{"formula": "tetragonal AlRu2Sc3(101) surface", "sg": "P4/mmm, no. 123", "case": "film thickness 9.2 Å", "xc": "HISS", "calculated band gap [eV]": 0.00}
{"formula": "orthorhombic Rh8MoTa", "sg": "Cmmm, no. 65", "xc": "AM05", "average DOS within approximately ±0.4 eV of the Fermi level [states/eV per atom]": 1.160}
{"formula": "Ca3Ir2B", "sg": "C2/c", "case": "(100) surface, 9.0 Å film", "xc": "r²SCAN", "average distance from each atom to its closest neighbor [angstrom]": 2.286, "separation of the film's two opposite outermost atomic planes [angstrom]": 7.700, "smallest interatomic separation [angstrom]": 1.892}
{"formula": "monoclinic SrPO3F", "sg": "P21/c, no. 14", "case": "substitutional S on the F site, 1 out of 4", "xc": "r²SCAN", "total magnetic moment per cell [Bohr magnetons]": 1, "largest on-site spin moment [Bohr magnetons]": 0.475}
{"formula": "tetragonal In2La5As", "sg": "I4/mcm, no. 140", "case": "neutral As antisite on the In site, 32 atoms/cell", "xc": "vdW-DF2", "average DOS within approximately ±0.4 eV of the Fermi level [states/eV per atom]": 1.081}
{"formula": "tetragonal Rh2ScSi2", "sg": "I4/mmm, no. 139", "case": "substitutional Ag on the Rh site, 1 out of 10", "xc": "r²SCAN", "substitution energy [eV]": 2.62}
{"formula": "tetragonal NiTi2(001) surface", "sg": "I4/mmm, no. 139", "case": "film thickness 14.4 Å", "xc": "r²SCAN", "net magnetization [μB per atom]": 0.55}
{"formula": "trigonal Bi2Ba2Se5", "sg": "P-3m1, no. 164", "case": "substitutional As on the Se site (next to 3 Bi), 1 out of 20", "xc": "HSE06+D3(BJ)", "remark": "doubtful", "calculated maximum bandgap in the neighbourhood of the Fermi energy [eV]": 0.398}
{"formula": "tetragonal Au2Cs3I", "sg": "P4/mmm, no. 123", "case": "substitutional Zn on the Au site, 25% Zn doping", "xc": "DD-RSH-CAM", "remark": "doubtful: a missing or small moment may come from starting with too little spin, or none", "calculated maximum bandgap in the neighbourhood of the Fermi energy [eV]": 1.106, "total magnetic moment per cell [Bohr magnetons]": 0.000, "largest on-site spin moment [Bohr magnetons]": 0.000}
{"formula": "monoclinic Ga3InP2As2", "sg": "Cm, no. 8", "xc": "B3LYP", "calculated band gap [eV]": 1.74}
{"formula": "monoclinic IrK2Cl2Br4(110) surface", "sg": "C2/m, no. 12", "case": "film thickness 11.5 Å", "xc": "WC", "net magnetization [μB per atom]": 0.11}
{"formula": "monoclinic ordered W0.875Mo0.125N", "sg": "P2, no. 3", "xc": "r2SCAN+SOC", "average DOS within approximately ±0.4 eV of the Fermi level [states/eV per atom]": 0.515}
{"formula": "trigonal AlCr8Zr3", "sg": "P3m1, no. 156", "case": "neutral Al antisite on the Cr site (site 1 of 4), 36 atoms/cell", "xc": "mBEEF", "average DOS within approximately ±0.4 eV of the Fermi level [states/eV per atom]": 1.008}
{"formula": "InAl2N3", "sg": "R3", "case": "Si substituting for Al (site 2 of 2), 1 in 8", "xc": "HSE06", "calculated maximum bandgap in the neighbourhood of the Fermi energy [eV]": 2.614, "calculated ε(lowest unoccupied) − ε(highest occupied) [eV]": 0.000}
{"formula": "tetragonal Ag3PdSr2Sb4", "sg": "P-4m2, no. 115", "xc": "PBEsol", "average DOS within approximately ±0.4 eV of the Fermi level [states/eV per atom]": 0.364}
{"formula": "Zr3Ge2SiN8", "sg": "Imm2", "case": "In substituting for Zr (6-fold site), 1 in 6", "xc": "HSE03", "remark": "doubtful", "calculated maximum bandgap in the neighbourhood of the Fermi energy [eV]": 1.336, "total magnetic moment per cell [Bohr magnetons]": 0.500, "largest on-site spin moment [Bohr magnetons]": 0.119}